Relaxed structures from a DFT study of La in place of Hf at the 180° domain wall on (010) in polar orthorhombic (Pca21) HfO2

They can include metastable forms and reference structures, such as a clean host or a free molecule. Learned potentials proposed many of the starting structures, and made any amorphous part.

The defect with the wall at one place (Hf71LaO144, charge -1), relaxed in r2SCAN+rVV10:
216
Lattice="5.013 5.2835 0 -5.013 5.2835 0 -0.0003 0.0006 45.7953" pbc="T T T"
O -1.284 1.578 0.018
O 1.261 3.768 0.031
O -1.245 4.152 0.035
O 3.768 4.152 0.035
O -3.79 6.341 0.019
O 1.222 6.341 0.019
O -1.284 6.862 0.018
O 1.261 9.051 0.032
Hf 0.063 2.545 1.236
Hf -2.442 5.376 1.237
Hf 2.571 5.376 1.237
Hf 0.063 7.828 1.236
O 1.77 1.904 2.28
O -0.737 6.019 2.281
O 4.276 6.019 2.281
O 1.77 7.187 2.28
O -0.783 3.405 2.864
O -3.29 4.516 2.864
O 1.723 4.516 2.864
O -0.783 8.689 2.864
Hf -2.503 2.789 3.918
Hf 2.51 2.789 3.918
Hf 0.003 5.132 3.918
Hf 0.003 10.415 3.919
O -1.237 1.448 4.934
O -3.743 6.474 4.934
O 1.27 6.474 4.934
O -1.237 6.731 4.934
O 1.27 3.839 5.284
O -1.236 4.083 5.284
O 3.776 4.083 5.284
O 1.27 9.122 5.284
Hf 0.02 2.478 6.294
Hf -2.487 5.444 6.294
Hf 2.526 5.444 6.294
Hf 0.02 7.761 6.294
O 1.815 1.93 7.297
O -0.692 5.992 7.297
O 4.321 5.992 7.297
O 1.815 7.213 7.297
O -0.691 3.351 7.98
O -3.198 4.57 7.98
O 1.815 4.57 7.98
O -0.691 8.635 7.98
Hf -2.483 2.801 8.987
Hf 2.53 2.801 8.987
Hf 0.023 5.12 8.987
Hf 0.023 10.404 8.987
O -1.228 1.441 9.993
O -3.735 6.48 9.992
O 1.278 6.48 9.992
O -1.228 6.725 9.992
O 1.274 3.833 10.342
O -1.232 4.088 10.343
O 3.781 4.088 10.343
O 1.274 9.117 10.342
Hf 0.013 2.489 11.363
Hf -2.494 5.432 11.362
Hf 2.519 5.432 11.363
Hf 0.013 7.773 11.363
O 1.737 1.877 12.412
O -0.77 6.045 12.412
O 4.243 6.045 12.412
O 1.737 7.16 12.412
O -0.722 3.377 12.998
O -3.229 4.544 12.997
O 1.784 4.544 12.997
O -0.723 8.66 12.998
Hf -2.427 2.733 14.045
Hf 2.586 2.734 14.046
Hf 0.08 5.189 14.045
Hf 0.081 10.472 14.045
O -1.218 1.513 15.242
O -3.724 6.411 15.239
O 1.289 6.41 15.24
O -1.218 6.796 15.241
O 1.239 3.701 15.26
O -1.267 4.222 15.259
O 3.745 4.222 15.258
O 1.24 8.985 15.259
Hf -0.085 2.739 16.509
Hf -2.591 5.187 16.508
Hf 2.422 5.186 16.508
Hf -0.085 8.022 16.508
O -1.786 3.381 17.521
O -4.294 4.546 17.519
O 0.721 4.545 17.522
O -1.786 8.664 17.519
O 0.81 1.863 18.089
O -1.696 6.065 18.088
O 3.318 6.064 18.089
O 0.811 7.145 18.088
Hf 0.009 0.151 19.186
Hf 0.008 5.435 19.187
Hf -2.498 7.775 19.186
Hf 2.515 7.771 19.187
O 1.236 3.832 20.171
O -1.271 4.093 20.168
O 3.741 4.093 20.163
O 1.237 9.115 20.161
O -1.24 1.437 20.523
O -3.746 6.488 20.516
O 1.268 6.481 20.517
O -1.24 6.723 20.518
Hf -0.004 2.806 21.559
Hf -2.516 5.117 21.561
Hf 2.506 5.116 21.564
Hf -0.004 8.095 21.559
O -1.814 3.338 22.516
O -4.338 4.6 22.499
O 0.699 4.578 22.533
O -1.814 8.618 22.519
O 0.713 1.933 23.228
O -1.78 5.993 23.227
O 3.228 5.974 23.241
O 0.734 7.2 23.207
Hf 0.027 5.467 24.248
Hf 2.55 7.747 24.25
Hf 0.037 0.154 24.275
Hf -2.492 7.761 24.259
O 1.289 9.145 25.083
O 1.275 3.885 25.224
O 3.774 4.039 25.226
O -1.224 4.053 25.198
O -1.218 1.4 25.636
O -3.709 6.531 25.579
O 1.279 6.545 25.606
O -1.223 6.707 25.601
Hf 0.009 2.843 26.624
Hf -2.438 5.117 26.595
Hf 2.488 5.117 26.62
Hf 0.033 8.111 26.596
O -4.243 4.59 27.317
O 0.619 4.687 27.539
O -1.801 3.359 27.626
O -1.73 8.733 27.69
O 0.789 2.105 28.277
O 2.932 6.064 28.318
O -1.868 5.993 28.355
O 0.581 7.357 28.417
La -0.005 0.066 29.272
Hf -0.006 5.465 29.346
Hf -2.493 7.766 29.391
Hf 2.482 7.763 29.385
O 1.214 3.911 30.321
O -1.262 4.07 30.353
O 3.663 3.928 30.515
O 1.308 9.037 30.543
O 1.219 6.474 30.746
O -1.337 1.468 30.825
O -1.239 6.641 30.755
O -3.698 6.638 30.879
Hf -0.006 2.815 31.723
Hf -2.514 5.11 31.759
Hf 2.47 5.116 31.758
Hf -0.039 8.046 31.783
O -1.795 3.377 32.806
O -4.343 4.59 32.78
O 0.684 4.581 32.761
O -1.821 8.636 32.845
O 0.636 1.96 33.512
O -1.829 5.988 33.486
O 3.158 5.979 33.495
O 0.684 7.213 33.496
Hf -0.04 0.171 34.445
Hf -0.028 5.445 34.456
Hf -2.554 7.747 34.467
Hf 2.492 7.76 34.451
O 1.233 3.863 35.48
O -1.268 4.069 35.488
O 3.744 4.071 35.497
O 1.239 9.137 35.475
O -1.3 1.433 35.863
O -3.809 6.488 35.868
O 1.208 6.493 35.862
O -1.295 6.705 35.858
Hf -0.03 2.805 36.822
Hf -2.538 5.113 36.82
Hf 2.478 5.119 36.82
Hf -0.028 8.089 36.814
O -1.827 3.35 37.853
O 0.68 4.565 37.853
O -1.829 8.632 37.852
O 0.681 9.847 37.853
O 0.656 1.936 38.547
O -1.851 5.98 38.545
O 3.165 5.981 38.546
O 0.657 7.22 38.544
Hf -0.045 0.161 39.515
Hf -0.046 5.446 39.514
Hf -2.552 7.756 39.514
Hf 2.46 7.755 39.515
O 1.226 3.838 40.554
O -1.281 4.079 40.554
O 3.732 4.08 40.554
O 1.226 9.121 40.555
O -1.308 1.449 40.904
O -3.814 6.468 40.904
O 1.199 6.468 40.903
O -1.308 6.733 40.903
Hf -0.028 2.788 41.889
Hf -2.534 5.129 41.891
Hf 2.479 5.129 41.89
Hf -0.028 8.071 41.89
O -1.731 3.416 42.982
O -4.238 4.5 42.982
O 0.775 4.501 42.982
O -1.731 8.7 42.982
O 0.695 1.9 43.551
O -1.811 6.017 43.552
O 3.202 6.016 43.553
O 0.696 7.183 43.551
Hf 2.398 2.54 44.569
Hf -0.107 5.377 44.57
Hf 4.906 5.378 44.57
Hf 2.398 7.824 44.569

The defect with the wall at one place (Hf71LaO144, charge -1), relaxed in r2SCAN+rVV10:
216
Lattice="5.013 5.2835 0 -5.013 5.2835 0 -0.0003 0.0006 45.7953" pbc="T T T"
Hf 0.041 2.548 1.221
Hf -2.465 5.382 1.222
Hf 2.548 5.382 1.222
Hf 0.041 7.831 1.222
O 1.742 1.905 2.232
O -0.766 6.026 2.236
O 4.249 6.024 2.233
O 1.742 7.188 2.234
O -0.857 3.425 2.8
O -3.364 4.505 2.802
O 1.65 4.504 2.801
O -0.855 8.708 2.802
Hf -2.56 2.797 3.9
Hf 2.453 2.794 3.9
Hf -0.053 5.134 3.901
Hf -0.054 10.418 3.9
O -1.282 1.454 4.875
O -3.786 6.476 4.876
O 1.226 6.475 4.881
O -1.281 6.736 4.884
O 1.195 3.845 5.232
O -1.313 4.087 5.23
O 3.701 4.081 5.229
O 1.196 9.132 5.237
Hf -0.041 2.473 6.273
Hf -2.551 5.452 6.277
Hf 2.471 5.451 6.275
Hf -0.042 7.763 6.273
O 1.768 1.951 7.232
O -0.744 5.991 7.246
O 4.292 5.968 7.213
O 1.768 7.23 7.23
O -0.78 3.369 7.92
O 1.734 4.575 7.94
O -0.759 8.636 7.941
O -3.274 4.594 7.954
Hf -2.596 2.822 8.963
Hf 2.446 2.807 8.973
Hf -0.072 5.102 8.961
Hf -0.083 10.414 8.988
O -1.334 1.423 9.796
O -3.82 6.529 9.939
O 1.178 6.515 9.912
O -1.32 6.683 9.938
O 1.177 3.86 10.314
O -1.325 4.024 10.319
O 3.663 4.037 10.292
O 1.172 9.168 10.349
Hf -0.079 2.457 11.309
Hf -2.535 5.451 11.334
Hf 2.393 5.451 11.308
Hf -0.054 7.725 11.338
O 4.199 5.976 12.029
O -0.666 5.882 12.254
O 1.756 7.208 12.34
O 1.685 1.836 12.403
O -2.979 4.503 13.031
O -0.835 8.462 12.992
O -0.628 3.211 13.13
O 1.822 4.574 13.068
La -0.042 10.502 13.985
Hf -2.528 2.805 14.098
Hf 2.447 2.803 14.105
Hf -0.039 5.104 14.06
O -1.26 6.658 15.034
O 1.217 6.499 15.067
O -3.709 6.64 15.229
O -1.354 1.531 15.257
O 1.193 3.927 15.469
O -1.265 4.095 15.459
O 1.291 9.1 15.538
O 3.652 3.931 15.593
Hf -0.04 7.753 16.437
Hf -0.007 2.523 16.496
Hf -2.516 5.452 16.471
Hf 2.469 5.458 16.473
O -0.73 5.987 17.475
O 4.297 5.979 17.494
O 1.749 7.192 17.52
O 1.775 1.933 17.559
O -0.73 3.356 18.209
O -3.204 4.589 18.209
O 1.783 4.58 18.2
O -0.683 8.609 18.225
Hf -2.537 2.809 19.164
Hf 2.508 2.821 19.181
Hf -0.017 5.123 19.17
Hf -0.005 10.398 19.159
O -1.284 1.432 20.189
O -3.79 6.498 20.211
O 1.222 6.5 20.202
O -1.278 6.706 20.194
O 1.25 3.863 20.572
O -1.253 4.076 20.576
O 3.764 4.081 20.582
O 1.255 9.135 20.577
Hf -0.017 2.479 21.528
Hf -2.523 5.45 21.534
Hf 2.493 5.456 21.534
Hf -0.015 7.764 21.536
O 1.784 1.937 22.566
O -0.725 6.003 22.567
O 4.287 6.005 22.567
O 1.782 7.219 22.567
O -0.702 3.349 23.258
O -3.211 4.588 23.26
O 1.806 4.589 23.259
O -0.701 8.633 23.261
Hf -2.505 2.813 24.229
Hf 2.507 2.812 24.228
Hf 0.001 5.123 24.227
Hf 0 10.408 24.229
O -1.27 1.447 25.268
O -3.777 6.489 25.268
O 1.236 6.49 25.267
O -1.27 6.731 25.268
O 1.263 3.836 25.618
O -1.244 4.1 25.617
O 3.77 4.101 25.618
O 1.263 9.12 25.618
Hf -0.017 2.497 26.604
Hf -2.523 5.439 26.604
Hf 2.49 5.44 26.604
Hf -0.017 7.78 26.603
O 1.687 1.869 27.695
O -0.819 6.067 27.695
O 4.194 6.068 27.696
O 1.687 7.153 27.695
O -0.739 3.385 28.266
O -3.245 4.552 28.266
O 1.767 4.552 28.266
O -0.739 8.669 28.266
Hf -2.442 2.744 29.283
Hf 2.571 2.744 29.282
Hf 0.063 5.191 29.283
Hf 0.064 10.475 29.283
O -1.302 1.517 30.54
O 1.241 3.706 30.527
O -1.266 4.227 30.528
O 3.747 4.227 30.528
O -3.809 6.417 30.543
O 1.204 6.417 30.543
O -1.302 6.8 30.54
O 1.241 8.99 30.527
Hf -0.107 2.74 31.745
Hf -2.614 5.191 31.745
Hf 2.399 5.191 31.745
Hf -0.107 8.024 31.745
O -1.814 3.38 32.788
O 3.199 3.38 32.788
O 0.692 4.55 32.789
O 0.692 9.834 32.789
O 0.738 1.88 33.374
O -1.768 6.05 33.374
O 3.245 6.05 33.374
O 0.738 7.163 33.374
Hf -0.047 0.152 34.427
Hf -0.047 5.436 34.428
Hf -2.553 7.778 34.427
Hf 2.46 7.778 34.427
O 1.193 3.837 35.443
O -1.313 4.093 35.443
O 3.7 4.093 35.443
O 1.193 9.12 35.443
O -1.314 1.445 35.793
O -3.82 6.485 35.793
O 1.193 6.485 35.793
O -1.313 6.728 35.793
Hf -0.063 2.806 36.803
Hf -2.57 5.123 36.803
Hf 2.443 5.123 36.803
Hf -0.063 8.09 36.803
O -1.859 3.354 37.805
O 3.154 3.354 37.805
O 0.647 4.576 37.805
O 0.647 9.859 37.805
O 0.647 1.932 38.489
O -1.86 5.997 38.489
O 3.153 5.997 38.489
O 0.647 7.216 38.489
Hf -0.067 0.163 39.496
Hf -0.067 5.447 39.496
Hf -2.574 7.766 39.496
Hf 2.439 7.766 39.496
O 1.184 3.842 40.501
O -1.323 4.087 40.501
O 3.69 4.086 40.501
O 1.184 9.126 40.501
O -1.318 1.45 40.851
O -3.825 6.479 40.851
O 1.188 6.479 40.851
O -1.318 6.733 40.852
Hf -0.057 2.794 41.871
Hf -2.564 5.134 41.872
Hf 2.449 5.134 41.871
Hf -0.057 8.078 41.871
O -1.783 3.405 42.92
O 3.23 3.405 42.92
O -4.289 4.522 42.92
O 0.724 4.523 42.919
O 0.678 1.906 43.506
O -1.829 6.021 43.507
O 3.184 6.021 43.507
O 0.677 7.19 43.507
Hf 2.382 2.549 44.554
Hf -0.123 5.378 44.555
Hf 4.889 5.379 44.554
Hf 2.382 7.833 44.554
O 1.175 3.772 45.747
O 1.175 9.055 45.749
O -1.283 1.583 45.767
O -1.331 4.157 45.751
O 3.682 4.157 45.751
O -3.789 6.346 45.767
O 1.224 6.346 45.768
O -1.282 6.866 45.768

The defect with the wall at one place (Hf71LaO144, charge -1), relaxed in r2SCAN+rVV10:
216
Lattice="5.013 5.2835 0 -5.013 5.2835 0 -0.0003 0.0006 45.7953" pbc="T T T"
O -1.258 1.578 -0.001
O 1.253 3.769 0.001
O -1.254 4.15 0
O 3.759 4.15 0
O -3.764 6.341 -0.001
O 1.249 6.341 -0.001
O -1.258 6.861 -0.001
O 1.253 9.052 0.001
Hf 0.083 2.542 1.228
Hf -2.424 5.376 1.228
Hf 2.589 5.376 1.228
Hf 0.083 7.825 1.228
O 1.788 1.901 2.261
O -0.719 6.016 2.26
O 4.294 6.016 2.26
O 1.788 7.185 2.261
O -0.779 3.409 2.838
O -3.285 4.508 2.838
O 1.728 4.508 2.838
O -0.779 8.692 2.838
Hf -2.49 2.787 3.909
Hf 2.522 2.787 3.909
Hf 0.016 5.13 3.909
Hf 0.016 10.413 3.909
O -1.217 1.448 4.913
O -3.724 6.469 4.913
O 1.289 6.469 4.913
O -1.217 6.731 4.912
O 1.277 3.836 5.261
O -1.229 4.081 5.261
O 3.784 4.081 5.261
O 1.278 9.12 5.261
Hf 0.034 2.475 6.285
Hf -2.472 5.442 6.285
Hf 2.541 5.442 6.285
Hf 0.034 7.758 6.285
O 1.83 1.929 7.275
O -0.676 5.987 7.275
O 4.337 5.988 7.276
O 1.83 7.213 7.276
O -0.683 3.351 7.958
O -3.189 4.565 7.958
O 1.823 4.565 7.958
O -0.683 8.635 7.957
Hf -2.472 2.797 8.978
Hf 2.541 2.798 8.978
Hf 0.034 5.119 8.978
Hf 0.034 10.402 8.978
O -1.21 1.44 9.972
O -3.717 6.476 9.97
O 1.296 6.476 9.971
O -1.21 6.724 9.97
O 1.28 3.831 10.32
O -1.226 4.085 10.321
O 3.787 4.085 10.321
O 1.28 9.114 10.319
Hf 0.026 2.487 11.355
Hf -2.481 5.43 11.353
Hf 2.531 5.429 11.354
Hf 0.025 7.771 11.354
O 1.756 1.878 12.387
O -0.752 6.037 12.388
O 4.259 6.039 12.391
O 1.754 7.161 12.389
O -0.716 3.374 12.98
O -3.225 4.538 12.973
O 1.786 4.538 12.975
O -0.719 8.659 12.976
Hf -2.419 2.727 14.037
Hf 2.59 2.731 14.039
Hf 0.086 5.191 14.038
Hf 0.087 10.47 14.035
O -1.187 1.513 15.221
O 1.236 3.702 15.245
O -1.272 4.226 15.238
O 3.739 4.225 15.235
O -3.689 6.41 15.199
O 1.324 6.403 15.205
O -1.184 6.802 15.213
O 1.238 8.981 15.234
Hf -0.083 2.743 16.501
Hf -2.595 5.184 16.501
Hf 2.427 5.183 16.505
Hf -0.083 8.033 16.502
O -1.792 3.376 17.492
O 0.722 4.54 17.512
O -4.319 4.571 17.466
O -1.791 8.656 17.496
O 0.813 1.862 18.072
O 3.325 6.045 18.091
O -1.685 6.064 18.078
O 0.835 7.129 18.052
Hf 0.033 0.139 19.196
Hf 0.021 5.453 19.171
Hf -2.498 7.777 19.183
Hf 2.545 7.758 19.173
O 1.26 9.113 20.022
O -1.245 4.079 20.139
O 1.255 3.86 20.169
O 3.753 4.065 20.168
O -1.228 1.418 20.547
O -3.719 6.511 20.483
O 1.267 6.527 20.516
O -1.234 6.726 20.516
Hf -2.452 5.131 21.532
Hf 0.018 8.111 21.531
Hf -0.012 2.844 21.562
Hf 2.473 5.122 21.556
O -4.25 4.591 22.252
O 0.616 4.686 22.48
O -1.807 3.369 22.565
O -1.733 8.74 22.63
O 0.793 2.1 23.199
O 2.938 6.077 23.24
O -1.865 6.003 23.283
O 0.583 7.356 23.345
La -0.012 0.068 24.206
Hf -0.012 5.467 24.282
Hf -2.498 7.77 24.326
Hf 2.476 7.768 24.319
O 1.206 3.911 25.253
O -1.27 4.075 25.288
O 3.656 3.932 25.45
O 1.301 9.039 25.477
O 1.215 6.475 25.677
O -1.245 6.646 25.687
O -1.343 1.472 25.757
O -3.704 6.64 25.811
Hf -0.012 2.817 26.659
Hf -2.521 5.113 26.694
Hf 2.465 5.119 26.694
Hf -0.044 8.048 26.718
O -1.801 3.379 27.738
O -4.349 4.593 27.713
O 0.678 4.585 27.693
O -1.827 8.638 27.778
O 0.633 1.963 28.445
O -1.832 5.991 28.419
O 3.155 5.981 28.429
O 0.681 7.216 28.429
Hf -0.042 0.174 29.38
Hf -0.03 5.449 29.392
Hf -2.555 7.749 29.402
Hf 2.49 7.761 29.386
O 1.23 3.867 30.41
O -1.27 4.07 30.418
O 3.742 4.071 30.427
O 1.236 9.141 30.405
O -1.3 1.433 30.797
O -3.809 6.493 30.802
O 1.208 6.498 30.795
O -1.295 6.705 30.792
Hf -0.03 8.093 31.747
Hf -0.031 2.809 31.755
Hf -2.54 5.114 31.753
Hf 2.476 5.119 31.754
O -1.838 3.346 32.777
O 3.172 3.344 32.776
O 0.668 4.575 32.777
O 0.67 9.856 32.777
O 0.653 1.943 33.484
O -1.853 5.978 33.483
O 3.163 5.978 33.484
O 0.655 7.227 33.481
Hf -0.036 5.454 34.45
Hf -2.542 7.753 34.45
Hf -0.035 0.169 34.451
Hf 2.47 7.752 34.451
O 1.23 3.858 35.464
O -1.277 4.064 35.463
O 3.736 4.064 35.464
O 1.23 9.141 35.464
O -1.295 1.426 35.845
O -3.801 6.495 35.846
O 1.211 6.496 35.845
O -1.295 6.71 35.845
Hf -0.03 2.807 36.811
Hf -2.536 5.115 36.812
Hf 2.476 5.115 36.812
Hf -0.03 8.09 36.812
O -1.831 3.35 37.831
O -4.338 4.572 37.831
O 0.675 4.572 37.831
O -1.831 8.634 37.831
O 0.661 1.939 38.527
O -1.845 5.983 38.527
O 3.168 5.983 38.527
O 0.661 7.222 38.527
Hf -0.039 0.164 39.507
Hf -0.039 5.447 39.507
Hf -2.546 7.758 39.507
Hf 2.467 7.758 39.507
O 1.226 3.841 40.532
O -1.28 4.08 40.532
O 3.733 4.08 40.532
O 1.226 9.125 40.532
O -1.295 1.448 40.884
O -3.801 6.473 40.884
O 1.212 6.473 40.884
O -1.295 6.732 40.884
Hf -0.02 2.79 41.882
Hf -2.527 5.131 41.881
Hf 2.486 5.131 41.881
Hf -0.02 8.074 41.882
O -1.732 3.411 42.955
O -4.239 4.51 42.955
O 0.774 4.51 42.955
O -1.732 8.695 42.955
O 0.71 1.904 43.534
O -1.796 6.017 43.534
O 3.217 6.017 43.534
O 0.71 7.188 43.534
Hf -0.09 0.095 44.562
Hf -0.09 5.378 44.562
Hf -2.596 7.826 44.562
Hf 2.417 7.826 44.562

The defect with the wall at one place (Hf71LaO144, charge -1), relaxed in r2SCAN+rVV10:
216
Lattice="5.013 5.2835 0 -5.013 5.2835 0 -0.0003 0.0006 45.7953" pbc="T T T"
O -1.264 1.587 0.039
O -1.264 6.871 0.039
O 1.296 3.695 0.159
O 1.296 8.979 0.159
Hf -2.435 5.266 1.197
Hf 2.578 5.266 1.197
Hf 0.164 2.393 1.281
Hf 0.164 7.677 1.281
O -0.666 5.827 2.224
O 4.347 5.827 2.224
O -3.189 6.998 2.295
O 1.824 6.998 2.295
O -0.742 3.245 2.852
O -3.229 4.352 2.851
O 1.785 4.352 2.851
O -0.742 8.529 2.852
Hf -2.452 2.648 3.93
Hf 0.057 4.98 3.894
Hf -2.453 7.931 3.93
Hf 0.057 10.264 3.894
O -1.176 1.285 4.898
O -3.686 6.321 4.912
O 1.327 6.321 4.912
O -1.176 6.569 4.898
O 1.315 3.691 5.271
O -1.187 3.919 5.261
O 1.315 8.975 5.271
O -1.187 9.203 5.26
Hf 0.077 2.309 6.276
Hf -2.43 5.287 6.278
Hf 2.583 5.287 6.278
Hf 0.077 7.593 6.276
O -0.618 5.818 7.257
O 4.395 5.818 7.257
O -3.124 7.061 7.257
O 1.889 7.061 7.258
O -0.628 3.182 7.956
O -3.131 4.409 7.958
O 1.881 4.409 7.958
O -0.628 8.466 7.956
Hf -2.429 2.638 8.97
Hf 0.075 4.945 8.966
Hf -2.429 7.922 8.97
Hf 0.075 10.228 8.967
O -1.166 1.252 9.933
O -3.672 6.326 9.933
O 1.341 6.325 9.933
O -1.166 6.535 9.932
O 1.324 3.687 10.317
O -1.18 3.889 10.319
O 1.324 8.97 10.317
O -1.181 9.173 10.318
Hf 0.085 2.293 11.321
Hf -2.422 5.277 11.323
Hf 2.589 5.276 11.323
Hf 0.086 7.575 11.321
O -0.605 5.8 12.293
O 4.406 5.802 12.294
O -3.112 7.047 12.291
O 1.9 7.046 12.294
O -0.613 3.163 12.999
O -3.115 4.391 12.992
O 1.897 4.393 12.995
O -0.618 8.448 12.993
Hf -2.411 2.614 14.019
Hf 0.089 4.929 14.014
Hf -2.415 7.901 14.016
Hf 0.089 10.208 14.008
O -1.148 1.239 15
O -3.662 6.301 14.964
O 1.357 6.297 14.976
O -1.144 6.53 14.987
O 1.33 3.658 15.339
O 1.327 8.934 15.327
O -1.168 3.884 15.364
O -1.167 9.168 15.36
Hf 0.104 2.289 16.4
Hf -2.427 5.266 16.356
Hf 2.594 5.256 16.36
Hf 0.092 7.583 16.399
O -3.142 6.991 17.349
O -0.684 5.822 17.397
O 4.329 5.822 17.414
O 1.849 6.962 17.375
O -3.166 4.277 17.927
O 1.848 4.285 17.963
O -0.619 3.123 18.063
O -0.651 8.4 18.052
Hf 0.194 4.942 18.981
Hf 0.207 10.22 19.012
Hf -2.409 2.564 19.096
Hf -2.426 7.886 19.123
O -3.569 6.265 19.911
O 1.379 6.249 19.987
O 3.703 4.239 20.228
O -1.293 4.268 20.232
O 1.244 8.796 20.256
O 1.245 3.595 20.391
O -1.239 1.594 20.535
O -1.259 6.916 20.585
Hf 2.422 5.304 21.507
Hf -2.511 5.366 21.506
Hf -0.254 2.989 21.7
Hf -0.177 8.274 21.674
O -4.373 4.896 22.143
O 0.579 4.933 22.49
O -1.896 3.693 22.699
O 3.236 3.736 22.755
O 2.987 6.388 23.128
O 0.787 2.262 23.196
O -1.877 6.262 23.274
O 0.57 7.555 23.397
La -0.064 0.214 24.182
Hf -0.082 5.628 24.293
Hf 2.458 2.66 24.38
Hf 2.435 7.933 24.376
O 1.144 4.071 25.279
O -1.321 4.245 25.334
O 3.611 4.108 25.488
O 1.247 9.211 25.508
O 1.173 6.627 25.688
O -1.294 6.814 25.721
O 1.255 1.512 25.827
O -1.382 1.619 25.769
Hf -0.062 2.972 26.689
Hf -2.578 5.278 26.721
Hf 2.415 5.277 26.72
Hf -0.092 8.212 26.746
O -4.391 4.743 27.747
O 0.633 4.732 27.719
O -1.851 3.526 27.759
O 3.139 3.504 27.803
O -1.877 6.138 28.448
O 3.115 6.131 28.45
O 0.639 7.361 28.447
O 0.591 2.111 28.468
Hf -0.085 0.322 29.408
Hf 2.417 2.611 29.425
Hf -0.073 5.595 29.414
Hf 2.448 7.908 29.405
O 1.189 4.011 30.428
O -1.31 4.21 30.435
O 3.701 4.212 30.445
O 1.195 9.285 30.424
O 1.164 1.354 30.824
O -1.342 1.574 30.817
O 1.168 6.641 30.813
O -1.335 6.846 30.814
Hf -0.07 2.948 31.772
Hf -2.579 5.252 31.768
Hf 2.435 5.258 31.768
Hf -0.068 8.233 31.765
O -1.88 3.481 32.789
O 3.13 3.479 32.788
O -4.383 4.709 32.789
O 0.628 4.712 32.789
O 0.614 2.079 33.499
O -1.89 6.109 33.497
O 3.126 6.11 33.498
O 0.616 7.361 33.496
Hf -0.069 0.3 34.464
Hf 2.438 2.599 34.46
Hf -0.07 5.586 34.463
Hf 2.438 7.881 34.461
O 1.198 3.988 35.468
O -1.307 4.188 35.468
O 3.706 4.188 35.468
O 1.198 9.271 35.469
O 1.181 1.341 35.855
O -1.326 1.549 35.855
O 1.181 6.625 35.854
O -1.326 6.833 35.854
Hf -0.059 2.931 36.816
Hf -2.567 5.237 36.813
Hf 2.445 5.237 36.813
Hf -0.06 8.214 36.817
O -1.865 3.467 37.829
O 3.147 3.467 37.828
O -4.369 4.693 37.83
O 0.643 4.693 37.83
O 0.632 2.058 38.53
O -1.875 6.097 38.529
O 3.137 6.097 38.529
O 0.632 7.342 38.53
Hf -0.063 0.283 39.507
Hf 2.444 2.589 39.505
Hf -0.063 5.567 39.507
Hf 2.444 7.872 39.505
O 1.203 3.957 40.526
O -1.299 4.185 40.516
O 3.714 4.184 40.516
O 1.203 9.24 40.526
O 1.189 1.307 40.888
O -1.314 1.556 40.875
O 1.189 6.59 40.888
O -1.314 6.839 40.875
Hf -0.043 2.896 41.889
Hf -2.546 5.228 41.853
Hf 2.467 5.228 41.853
Hf -0.043 8.179 41.889
O -1.768 3.526 42.937
O 3.245 3.526 42.937
O -4.255 4.63 42.935
O 0.758 4.63 42.935
O -1.812 6.162 43.491
O 3.201 6.162 43.491
O 0.678 2.049 43.563
O 0.678 7.333 43.563
Hf -0.153 0.199 44.501
Hf -0.153 5.483 44.501
Hf 2.448 2.609 44.587
Hf 2.448 7.893 44.587
O -1.277 4.178 45.631
O 3.736 4.178 45.631
O -3.739 6.287 45.747
O 1.274 6.287 45.747
